The (101) surface of lanthanum silver fluoride LaAgF$_4$ (P4/mmm) (13.2 Å thick) was studied in HSE06, where its average nearest-neighbor distance equals 2.410 Å, its separation of the film's two opposite outermost atomic planes equals 11.86 Å and its shortest interatomic contact equals 2.290 Å.